DFT results

- orthorhombic NbPtSi (space group #62), after r2SCAN structural relaxation, unit cell with b < a < c: HSE06 + Boltzmann transport with a constant mean free path (remark: the same calculation in r2SCAN missed its lab check) initial slope dρ_H/dB of the ordinary Hall resistivity for B ∥ a at 295 K (negative if electron-like) -3.38 ×10⁻¹⁰ m³/C, weak-field ordinary Hall coefficient at 295 K with the magnetic field along the b axis -7.39 ×10⁻¹⁰ m³/C, weak-field ordinary Hall constant at 295 K for a c-axis field (positive if hole-like) -2.14 ×10⁻¹⁰ m³/C, ordinary RH at 295 K (low-field limit, directional average, negative if electron-like) -4.30 ×10⁻¹⁰ m³/C
- CHCCHCHC adsorbed on the Ni(111) surface: rev-vdW-DF2 d(C_ads–Ni_surf), shortest 1.85 Å, maximum C-C bond length within the adsorbate 1.45 Å, length of the longest C-H bond within the adsorbed species 1.10 Å
- hexagonal Ti2AlC (space group #194), interstitial boron diffusion: PBEsol on rescaled r²SCAN geometries (remark: not checked against measurements) migration barrier for 3D diffusion without ZPE correction 2.80 eV, activation energy for three-dimensional migration including r2SCAN zero-point energy 2.85 eV
- SiH2SiH2* dissociation to 2 SiH2* on the Si termination of CoSi2(111): r²SCAN+rVV10//rev-vdW-DF2 (remark: the same calculation in rev-vdW-DF2 missed its lab check; a bond is so stretched that an adsorbate may be little more than its pieces; no saddle was found on the path) barrier along the proposed path, relative to the adsorbed reactant 0.01 eV
- clean rutile SnO2(110) surface, reaction Sn(CH3COO)3* + CH3COOH(g) → Sn(CH3COO)4* + H* (on O) at a top Sn atom (originally bonded to 5 O), lateral cell area of 1.29 nm²: HSE06-D3(BJ)//r²SCAN+rVV10 (remark: not checked against measurements; a state may be metastable; crowded by its periodic images; sensitive to the slab's thickness) reaction energy of the ligand's uptake -0.60 eV
- clean amorphous InGaZnO4, C atom (bonded to 3 H and C) of intact adsorbed EtOH, at a coverage of 0.86/nm²: HSE06 ΔSCF on r²SCAN+rVV10 geometries (remark: not checked against measurements; one small patch, and a learned potential made the glass) core-level C 1s binding-energy shift (relative to C bonded to 3 H and C in gaseous EtOH) 0.17 eV
- the aqueous cleavage of the Si-Si bond of SiH2(OH)-SiH2PH2 (a cluster model of phosphorus-doped silicon) by water, 3 further explicit waters, in pure water, direct path with no adduct: PBE0-D3(BJ)/SMD//B3LYP-D4 (remark: this method missed its lab check) free energy of activation ΔG_act (25 °C, max. rise from reactants or any prior minimum) 102.6 kJ mol⁻¹, log10 of the pseudo-first-order Eyring rate constant per bond in s⁻¹ at 25 °C in pure water -5.2
- reaction Co(cyclo[C(CHCH3)CHCHCHCH])(EtCp)* → Co(EtCp)* + cyclo[C(CHCH3)CHCHCHCH]* on Co(0001): rev-vdW-DF2 (remark: this method puts whole depositions too far uphill) reaction energy with each species adsorbed separately -0.76 eV